Calculated properties

| Crystal | Space group | Case | Functional | Remark | Result |
|---|---|---|---|---|---|
| Sc-doped anatase TiO2 (3 Sc substituting for Ti and 1 interstitial Sc per 16 formula units) | - | lowest arrangement found, stress-free, space group P1, the ideal anatase cell's axes a ≤ b | LDA | the same calculation in r2SCAN+rVV10 missed its lab check; the cell is polar, so this may be a frozen ferroelectric's response | soft-mode frequency along a 52 cm-1; soft-mode frequency along b 40 cm-1; soft-mode frequency along c 331 cm-1; soft-mode share of the ionic permittivity along a 0.55; soft-mode share of the ionic permittivity along b 0.29; soft-mode share of the ionic permittivity along c 0.11 |
| bare monoclinic HfO2(-111) | - | band of the symmetric Si-C stretch of CH3 bonded to Si (one mode per cell) at the reacting site after the step SiMe3(NMe2) → SiMe3* + NMe2*, 1.3 nm² cell | GGA-PBEsol | such values missed their lab check in r2SCAN+rVV10; the product may have lower forms | harmonic wavenumber 612 cm-1 |
| bare Ru(0001) surface | - | reaction Hf(MeCp)2Me(OMe) → C14H19HfO* + H* (by C-H scission; Hf(MeCp)2Me(OMe) = methoxo(methyl)bis(methylcyclopentadienyl)hafnium) at a full inhibitor layer of acetylacetone (enol) (bound by Hacac → C5H7O2* + ½ H2; 2.5 per nm²), 1.57 nm² cell | optB88-vdW//r2SCAN+rVV10 | not checked against measurements | transition-state energy (relative to the separated reactants) 0.78 eV; activation barrier (from the adsorbed state) 1.98 eV; shift of the transition-state energy by the inhibitor (inhibited less uninhibited surface, each at its best site) 2.35 eV; reaction energy (from the separated reactants to the adsorbed products) 0.51 eV |
| amorphous InGaZnO4 with a low mass density of 5.53 g cm⁻³ | - | In atom (bonded to 5 O; 3.38 Å from the defect) at interstitial H (charge -1; as a hydroxyl; nearest metals Zn at 2.4 Å, Ga at 2.5 Å, In at 2.5 Å, In at 2.8 Å and Ga at 3.2 Å) | r²SCAN | not checked against measurements; a learned potential made the glass; metals trap two of the electrons, and in HSE06 such forms are almost never as stable as charge +1; includes a lasting rearrangement of the glass; without the cell's charged background, about 0.2 eV higher per unit of positive charge; with the core hole its sign may differ | initial-state In 1s binding-energy shift (relative to its element's mean in the defect-free film) -0.21 eV; initial-state In 1s binding-energy shift (relative to the same atom without the defect) -0.15 eV |
| Mg on In's site in free-standing monolayer InSe | - | - | r2SCAN+rVV10 | - | most stable charge with Fermi level in mid gap -1 e |
| wurtzite Al0.67Sc0.33N with Gd on 8.33% of the cation sites | - | stress-free, one quasi-random Al28Sc16Gd4N48 cell | r2SCAN+rVV10 | - | mean Born effective charge of N (perpendicular to c) -2.83 e; mean Born effective charge of N (along c) -2.98 e |
| zinc-blende SiGe | F-43m, #216 | Mg interstitial (Mg_{i}), an ordered alloy, in the lowest form on its migration path | r²SCAN | not checked against measurements | relaxation volume (charge +2, Fermi level at the valence band top) 16.7 Å³; relaxation volume (charge +2, Fermi level at the conduction band bottom) 11.1 Å³ |
| monoclinic As2Se3 | P21/c | interstitial B, in the growth that favours it most, with chemical potentials relative to the elements of -0.24 eV for B | r2SCAN+rVV10 with HSE06 band edges | a lower state may be missing; not checked against measurements | formation energy with Fermi level at valence band top (charge +3) 0.25 eV; formation energy with Fermi level at valence band top (charge +2) 0.98 eV; formation energy with Fermi level at valence band top (charge +1) 0.63 eV; formation energy with Fermi level at valence band top (charge 0) 1.63 eV; formation energy with Fermi level at valence band top (charge -1) 2.90 eV; formation energy with Fermi level in mid gap 1.63 eV |
| gaseous Ti(SiH3)(OMe)3 | - | name: trimethoxo(silyl)titanium | ωB97M-V//ωB97X-D3(BJ) | - | Ti 3d share of the extra electron's orbital in the relaxed anion 83 %; O 2p share of the extra electron's orbital in the relaxed anion 5 %; share of the extra electron's orbital in the relaxed anion that lies outside the free atoms' occupied shells 8 %; root-mean-square radius of the extra electron's orbital in the relaxed anion 1.2 Å |
| H-transfer step from adsorbed AlHI to the Mo(110) surface, AlHI* → AlI* + H* | - | - | harmonic transition-state theory on r2SCAN+rVV10//rev-vdW-DF2 | the same calculation in rev-vdW-DF2 missed its lab check on barriers | log10 of the backward rate constant in s⁻¹ (300 °C, per site at unit coverages) 10.7 |
| gas-phase dissociative electron attachment e⁻ + GeMe2F → GeMe2 + F⁻ | - | - | CCSD(T)//ωB97X-D3(BJ) | not checked against measurements; a structure keeps a stray imaginary mode | thermochemical threshold energy at 0 K 1.01 eV |
| the intermediate in the aqueous cleavage of the Si-O bond of Si(OH)3-OH by acid hydrolysis with H3O⁺ | - | 3 further explicit waters, etchant at 1 mol/L, associative path; at this point: adduct | ωB97M-V/SMD//B3LYP-D4 | - | Si-O Wiberg bond order (bond to the leaving group) 0.42; intrinsic atomic orbital charge on the central Si 1.90 e; intrinsic atomic orbital charge on the leaving O -0.69 e |
| (101)-oriented α-cristobalite SiO2 with a single-silanol surface concentration of 4.9 × 10¹⁴ cm⁻² | - | surface O atom (bonded to Si, and to Hf of the adsorbate; 0.4 Å below the adsorbate-free surface's top heavy atom) beside the adsorbed product of the step O-Hf(NEt2)3* → O-Hf(NEt2)(NEtCHMe)* + HNEt2 (earlier: Hf(NEt2)4 binds at O-H and loses NEt2 as HNEt2), coverage 0.61 per nm² | r2SCAN on r2SCAN+rVV10 geometries | the product may have lower forms | Bader charge of O (ground state) -1.50 e; Bader charge of O (with the core hole, counting its charge) -0.85 e |
| one adsorbed Mo atom on a (110)-oriented W substrate compressed by 3% along both in-plane directions | - | - | GGA-PBEsol | the same calculation in r2SCAN+rVV10 missed its lab check on metal adatoms | adsorption energy from the free atom (negative if bound) -6.083 eV |
| the aqueous cleavage of the Si-N bond of Si(NH2)2F-NHSiH3 (a cluster model of silicon nitride) by acid hydrolysis with H3O⁺ | - | 3 further explicit waters, etchant at 1 mol/L, associative path | r2SCAN-D4/SMD//B3LYP-D4 | this method missed its lab check; the change with temperature is unreliable; probably overstates the barrier, as another protonated group would leave first; ωB97M-V's Si-N barriers are far below those from measured etch rates | log10 of the Eyring rate per bond in s⁻¹ (80 °C, 1 mol/L of etchant) 9.0; log10 of the Eyring rate per bond in s⁻¹ (160 °C, 1 mol/L of etchant) 8.7 |
| NiSi(010) (clean surface, Pnma indexing, b = shortest axis) | - | Cl atom (bonded to Si of the surface) of reacted PCl3 (split into Cl2P (on Ni and Si) and Cl (on Si)), coverage 0.89 per nm² | RPBE ΔSCF on r2SCAN+rVV10 geometries | not checked against measurements; the thin slab distorts; the surface is metastable, as it has a lower form; other products may be lower | core-level Cl 2p3/2 binding-energy shift (relative to Cl bonded to P in gaseous PCl3, after adding the adsorbate-free surface's work function) -3.11 eV |
| the gas-phase dissociation SiCl3(dmae)⁻ → SiCl3⁻ + dmae | - | dmae: 2-dimethylaminoethoxo | ωB97M-V//ωB97X-D3(BJ) | not checked against measurements | dissociation energy at 0 K 2.36 eV |
| N on O's site in amorphous In2O3 | - | at an O site originally bonded to In at 2.17 Å, In at 2.18 Å, In at 2.29 Å, In at 2.37 Å | r²SCAN | a learned potential made the glass; not checked against measurements, and a related check on crystals missed; a single hole may be bound too weakly; one site in one model; in a larger cell the conduction band may take its electrons | effective correlation energy U -0.03 eV |
| gas-phase ion-pair formation e⁻ + SiF2(NMe2) → SiF(NMe2)⁺ + F⁻ + e⁻ | - | - | r2SCAN-D4//ωB97X-D3(BJ) | not checked against measurements | thermochemical threshold energy at 0 K 10.04 eV |
| gas-phase dissociative ionization e⁻ + nPrOH → CH2CH2OH⁺ (rearranged) + CH3 + 2 e⁻ | - | parent molecule: 1-propanol | r2SCAN-D4//ωB97X-D3(BJ) | - | thermochemical threshold energy at 0 K 9.88 eV |
| YPt2Si2 | I4/mmm, #139 | r2SCAN structure | HSE06 + Boltzmann transport with a constant mean free path | not checked against measurements | transverse orbital magnetoresistance Δρ/ρ (averaged over three axes, with field times mean free path at 100 T nm) 0.90 %; transverse orbital magnetoresistance Δρ/ρ (averaged over three axes, with field times mean free path at 1000 T nm) 30 %; longitudinal orbital magnetoresistance Δρ/ρ (averaged over three axes, with field times mean free path at 100 T nm) 0.32 %; longitudinal orbital magnetoresistance Δρ/ρ (averaged over three axes, with field times mean free path at 1000 T nm) 11 % |
| gaseous GaMe2(NEtMe)⁻ | - | doublet, anion of: (ethylmethylamido)dimethylgallium | ωB97X-D3(BJ) | the ion is at best metastable | zero-point energy 4.892 eV |
| H-passivated Si(111) surface with one H per top-layer Si | - | ordered monolayer of the alkene C8H8 (Si-H* + R-CH=CH2 → Si-CH2CH2R*, R = phenyl), 5.21 molecules per nm², 2 per cell | BEEF-vdW on rev-vdW-DF2 geometries | this kind of calculation missed its lab check; such changes were mostly too negative | change in work function on coating (the step in the vacuum level, with no band bending) -0.73 eV |
| FeB-type TiSi | Pnma | (100) top surface, current in that plane and perpendicular to [010], single crystal with fully diffuse surfaces | r2SCAN + a Boltzmann size-effect model | not checked against measurements; its bulk resistivity comes from a calculation that missed its lab check | square-wire resistivity at 295 K (5 nm wide) 78.1 μΩ cm; square-wire resistivity at 295 K (10 nm wide) 49.2 μΩ cm; square-wire resistivity at 295 K (20 nm wide) 34.3 μΩ cm |
| slab model of the orthorhombic Pbcn ZrO2 (111) surface (free-standing, 3 cation layers) | - | indexed on a 5.0 × 5.6 × 5.2 Å cell, bare | one-shot HSE06 on r2SCAN+rVV10 orbitals and geometries | not checked against measurements; the Pbcn crystal isn't quite a minimum; the film left that phase as it relaxed, and what it became depends on the search | excess energy per surface area (mean of both faces, relative to the crystal) 1.113 J/m²; energy relative to the bulk monoclinic (P21/c) phase 666.7 meV per cation |
| gas-phase reaction Hf(MeCp)2(CH3)2 + B(OH)(OSiH3)2 → Hf(OB(OSiH3)2)(MeCp)(CH3)2 + MeCpH | - | second reactant: a molecular model of boron's hydroxyl; surface modeled: silica; MeCpH: 1-methylcyclopentadiene | ωB97X-D3(BJ) | - | activation entropy at 298 K and 1 bar (from separated reactants, singlet path) -187.1 J/(mol K); zero-point contribution to the activation enthalpy (from separated reactants, singlet path) -13.9 kJ/mol |
| amorphous InGaZnO_x (In/Ga/Zn molar ratio 5/1/6) | - | Ga atom (bonded to 4 O at 1.82 to 1.93 Å), defect-free, quenched sample 1 | r²SCAN | such values missed their lab check; a learned potential made the glass | quadrupole coupling C_Q of ⁷¹Ga 18.1 MHz; field-gradient asymmetry η 0.63 |
| Os2Al3 | I4/mmm, #139 | (101) top surface, current in that plane and perpendicular to [010], single crystal with fully diffuse surfaces | r2SCAN + a Boltzmann size-effect model | not checked against measurements; its bulk resistivity comes from a calculation that missed its lab check | thin-film resistivity at 295 K (5 nm thick) 82.4 μΩ cm; thin-film resistivity at 295 K (10 nm thick) 61.8 μΩ cm; thin-film resistivity at 295 K (20 nm thick) 50.6 μΩ cm |
| gas-phase ion-pair formation e⁻ + BCl3(OMe2) → BCl2(OMe2)⁺ + Cl⁻ + e⁻ | - | - | ωB97M-V//ωB97X-D3(BJ) | not checked against measurements | thermochemical threshold energy at 0 K 6.54 eV |
| gaseous Re(O)Me⁺ | - | quartet, cation of: methyloxorhenium | B2GP-PLYP-D3(BJ)//ωB97X-D3(BJ) | the doublet is spin-contaminated, so the true gap may differ much; a ground state's spin is unsure | electronic energy of the doublet relative to the quartet -0.01 eV |
| the gas-phase reaction Al(hfac)Cl2 → Al(CF3C(O)CHCO)Cl2 + CF3 | - | hfac: hexafluoroacetylacetonate | ωB97M(2)//PBE0-D3(BJ) | not checked against measurements | reaction enthalpy at 298 K 398.8 kJ/mol |
| Ni(Me-amd)2 adsorbed on Ni-terminated δ-Ni2Si(100) (axes b < a < c) | - | Me-amd: N,N'-dimethylacetamidinate | rev-vdW-DF2 | this method missed its lab check on binding energies | harmonic free energy of adsorption at 10 Pa (200 °C) -2.60 eV; harmonic free energy of adsorption at 10 Pa (300 °C) -2.25 eV; harmonic free energy of adsorption at 10 Pa (400 °C) -1.90 eV |